First-principles data

C substituting for Si at the metastable form of the coincidence interface of Si-terminated NiSi2(111) with O-terminated α-quartz SiO2(0001), on the most strongly compressed Si site, 0.88 nm²/solute, 7:4 matched surface cells, rotated 19.1°, SiO2 strained by 2.4%/2.4% by DFT-r2SCAN (remark: not checked against measurements; an idealized interface, with no sites tried inside the SiO2; the partner has distorted; the clean interface may be only metastable) -> segregation energy from its most stable form, off the lattice sites beside an empty Si site, in bulk NiSi2 (negative if bound) 0.76 eV